gaseous InCl(OH), name: chloro(hydroxo)indium | ωB97X-D3(BJ) | harm. freq. (mode 1/6, ascending): 115 cm-1 | harm. freq. (mode 2/6, ascending): 283 cm-1 | harm. freq. (mode 3/6, ascending): 355 cm-1 | harm. freq. (mode 4/6, ascending): 569 cm-1 | harm. freq. (mode 5/6, ascending): 768 cm-1 | harm. freq. (mode 6/6, ascending): 3885 cm-1
the reaction CH2C(O)CHCHCHC* → CH2C(O)CCHCHC* + H* on Rh(211) | rev-vdW-DF2 (remark: this method missed its lab check) | activation energy from the adsorbed reactant: 0.87 eV
the second transition state in the aqueous cleavage of the Si-O bond of Si(OH)F2-OSiH3 (a cluster model of SiO2) by HF2⁻, 3 further explicit waters, etchant at 1 mol/L, associative path; at this point: Si-F forms and H transfer | B3LYP-D4/C-PCM | length of the Si–O bond to the leaving group: 1.688 Å | modulus of the imaginary frequency ω_i: 180 cm-1 | r(Si–F, forming): 2.272 Å | angle between the incoming and leaving groups at the reaction center: 176 deg
bare C54-TiSi₂(001) slab, reaction MoCl5 → MoCl4* + Cl* at a full inhibitor layer of trimethoxy(propyl)silane (bound by Si(nPr)(OMe)3 → SiC5H13O2* + CH3O*; 1.3 per nm²), less one molecule per cell,, in-plane cell area 1.57 nm² | optB88-vdW//r2SCAN+rVV10 (remark: not checked against measurements; from a constrained structure, not a true saddle; the slab has a lower form) | ΔE_TS (vs. separated reactants): -7.47 eV | reaction barrier from the adsorbed state: 0.11 eV | transition-state energy difference between the inhibited and uninhibited surfaces (inhibited − uninhibited, each at its best site): -0.67 eV
Si(100)-(2×1), with one Cl on each dimer atom, after replacing 5.1 Cl per nm² by F, 1.18 nm² cell | RPBE//r2SCAN+rVV10 (remark: r2SCAN+rVV10 missed its lab check on level shifts) | shift of the vacuum level from the unmodified surface, relative to the potential deep in the slab: 0.36 eV
Hf₀.₅Zr₀.₅O₂ (polar orthorhombic Pca2₁) doped with Y on 6.25% of the cation sublattice and charge-balanced by vacancies on 1.56% of O sites, ε = +3% (biaxial), (001) film, Hf₁₅Zr₁₅Y₂O₆₃ SQS supercell, uniform P reversal, oxygen moving across the cation planes via a Pbcm structure | HSE06 on r2SCAN+rVV10 geometries (remark: not checked against measurements) | polarization switching barrier: 198.2 meV per formula unit
the reaction SiI2OH* → SiIOH* + I* on Si-terminated tetragonal MoSi2(112) | RPBE//rev-vdW-DF2 | activation energy from the adsorbed reactant: 0.12 eV
Br adsorbed on clean TiN(100), coverage 16.8 nm⁻², reaction 1/2 Br2(g) → Br(surface), 0.71 nm² slab cell | rev-vdW-DF2//r2SCAN+rVV10 (remark: not checked against measurements; a rebuilt layer, which a real surface needn't reach; the slab may be too thin) | coverage-averaged reaction energy, 0 → this coverage: -0.95 eV | interval-averaged reaction energy (coverage from 11.2/nm² to the current coverage): -0.14 eV
dissociation of Ta(NH)F₂* into Ta(NH)F* and F* on N-terminated ε-TaN(101̄1) | rev-vdW-DF2 (remark: an earlier saddle may be higher) | d(Ta–F) at the transition state for the bond being cleaved: 2.99 Å | transition-state imaginary-mode wavenumber with immobile slab atoms, sign dropped: 123 cm-1 | Q_ads^TS (Bader, net): -0.34 e | ZPE correction to the forward barrier: -0.02 eV
amorphous SiO₂ surface with an OH density of 4.1 nm⁻², reaction O-H* + Hf(MeCp)2Me(OMe) → O-Hf(MeCp)2(OMe)* + CH4 (Hf(MeCp)2Me(OMe) = methoxo(methyl)bis(methylcyclopentadienyl)hafnium) at a full inhibitor layer of trimethoxy(propyl)silane (bound by Si(nPr)(OMe)3 + H* → SiC5H13O2* + CH4O; 2.8 per nm²), 1.45 nm² slab cell, gas phase at 10 Pa | transition-state theory on HSE06-D3(BJ)//r2SCAN+rVV10 (remark: not checked against measurements; a structure isn't fully relaxed; from a constrained structure, not a true saddle; one patch of a glass that a learned potential made; the slab has a lower form; with estimated vibrations) | log10 k_fwd (k_fwd in s⁻¹, adsorbed reactant) at 250 °C: -31.3
substrate-free ZrO₂ film 6 cation layers thick, cut parallel to the (100) plane of the antipolar Pbca crystal, hkl in the 10.1 × 5.3 × 5.1 Å cell setting, 1 H₂O/27 Å² adsorbed on each face | r2SCAN on r2SCAN+rVV10 geometries (remark: not checked against measurements) | energy with respect to the bulk monoclinic (P21/c) phase and isolated H₂O at 0 K: 264.5 meV per cation | ΔE_bulk of the parent phase relative to the m-phase (P21/c): 39.8 meV per cation
BN (F4̄3m, cubic), Ti substituting for B at the (111) coherent twin boundary, ortho-twin, in the +1 charge state | HSE06 on r2SCAN geometries (remark: not checked against measurements) | dopant segregation energy at the site closest to the fault plane, taken from the side of the polar fault with the lower dopant energy, negative values meaning segregation is favored: -0.052 eV | dopant segregation energy at the most favorable site near the fault, taken from the side of the polar fault with the lower dopant energy, negative values meaning segregation is favored: -0.386 eV
antipolar orthorhombic Pbca ZrO₂ with a germanium cation fraction of 6.25%, lattice-matched to the polar phase's (111) plane under +1% biaxial strain, own minimum-energy orientation, cation disorder from a single Zr₃₀Ge₂O₆₄ SQS | r2SCAN+rVV10 | cell volume normalized per cation site: 33.94 Å^3 | (σ_xx + σ_yy)/2 with z along the plane normal, tensile positive: 5.6 GPa
a-In-Zn-O (cation ratio In:Zn = 2:1), O atom (bonded to 4 In; 3.45 Å from the defect) at an O vacancy holding one H (charge -1; as H on metal; the missing O was bonded to 3 In; nearest metals In at 1.5 Å, In at 2.1 Å, In at 2.4 Å, Zn at 2.4 Å and In at 3.6 Å) | r²SCAN (remark: not checked against measurements; a learned potential made the glass; it may ionize in a larger cell; metals trap two of the electrons, and in HSE06 such forms are almost never as stable as charge +1; includes a lasting rearrangement of the glass; without the cell's charged background, about 0.2 eV higher per unit of positive charge; with the core hole its sign may differ) | initial-state chemical shift of the O 1s binding energy from its mean in the defect-free film: 0.24 eV | initial-state O 1s core-level shift (CLS) from the same atom's binding energy in the pristine structure: 0.18 eV
Mo(CH₂CCH₂)* → Mo* + CH₂CCH₂* on the Mo(111) surface | rev-vdW-DF2 (remark: this method puts whole depositions too far uphill) | energy change of the surface reaction, each species adsorbed on its own: 0.24 eV
zinc-blende SiGe (F4̄3m, cubic), Hᵢ-Oᵢ associate, an ordered alloy, charge -1, Cs symmetry, local vibrational mode: the highest of 8, mainly a stretch of Si-H | HSE06 at r2SCAN's lattice (remark: rough, as the stretch pulls hard on its neighbours) | harmonic frequency calculated in the 64-atom host supercell with one k-point: 1530 cm-1